First-principles data

1. amorphous GaZnO_x with Ga/Zn = 5/1 (atomic ratio): TASK (remark: a learned potential made the glass; not checked against measurements) mean me* 0.332 m_e
2. amorphous InGaZnO4 of low density (4.75 g/cm³): HSE06 (remark: a learned potential made the glass; not checked against measurements) mean me* 0.329 m_e
3. amorphous InWO_x with In/W = 5/1 (atomic ratio): TASK (remark: a learned potential made the glass; not checked against measurements) mean me* 0.419 m_e
4. amorphous InTiO_x with In/Ti = 5/1 (atomic ratio): HSE06 (remark: a learned potential made the glass; not checked against measurements) mean me* 0.302 m_e
5. amorphous In-Zn oxide (In:Zn = 1:5): HSE06 (remark: a learned potential made the glass; not checked against measurements) mean me* 0.237 m_e
6. amorphous In-Sn-Zn-O (In:Sn:Zn = 4:1:1): r²SCAN (remark: a learned potential made the glass; not checked against measurements) mean me* 0.195 m_e, electronic dielectric constant ε∞ 4.49, density 6.72 g/cm³
7. amorphous In-Ga-Zn-O (In:Ga:Zn = 5:1:3): TASK (remark: a learned potential made the glass; not checked against measurements) mean me* 0.258 m_e
8. amorphous In-W-Zn oxide (In:W:Zn = 3:1:2): TASK (remark: a learned potential made the glass; not checked against measurements) mean me* 0.478 m_e
9. amorphous SnZnO_x with Sn/Zn = 1/2 (atomic ratio): TASK (remark: a learned potential made the glass; not checked against measurements) mean me* 0.283 m_e
10. amorphous In-Ga-Zn-O (In:Ga:Zn = 1:3:6): HSE06 (remark: a learned potential made the glass; not checked against measurements) mean me* 0.278 m_e
11. amorphous In-Ga-Zn-O (In:Ga:Zn = 1:1:4): HSE06 (remark: a learned potential made the glass; not checked against measurements) mean me* 0.258 m_e
12. amorphous SnO2: HSE06 (remark: a learned potential made the glass; not checked against measurements) mean me* 0.244 m_e